mBEEF run on VTa2N3 in P-6m2, v_V^{0}, 24-atom cell finished: electronic density of states near the Fermi level (within about 0.4 eV) = 0.318 states/eV per atom, spin polarization P close to the Fermi level = 41.20 %, total spin magnetic moment of the cell = 1.736 μ_B, max. atomic spin moment m_s = 0.728 μ_B